NH2/NH-terminated β-Si3N4(10-10) (4.5 NH2/nm², 4.5 NH/nm²), etch step (*N)2SiF2 + HCl(g) → (*N)SiClF2 + *NH (HCl breaking the Si-N back bond; once the site has reacted with 1 HF), in-plane cell area of 1.32 nm² by r2SCAN+rVV10 (remark: the saddle covers only a later part of the step; charges from the smooth valence density) → atoms-in-molecules charge on the reacting nitrogen atom in the transition structure -1.98 e, atoms-in-molecules charge on the reacting silicon atom in the transition structure 3.06 e, atoms-in-molecules charge on the reacting chlorine atom in the transition structure -0.72 e, atoms-in-molecules charge on the reacting hydrogen atom in the transition structure 0.46 e